Q: What does r²SCAN+rVV10 give for monoclinic C6H4Cl8N2P4 (P21/c, #14)?
A: The N 2p PDOS per atom integrated over occupied states is 3.9, the normalized first moment of the occupied N 2p projected density of states about the VBM is -5.30 eV, the Cl 3p PDOS per atom integrated over occupied states is 5.2 and the normalized first moment of the occupied Cl 3p projected density of states about the VBM is -2.87 eV.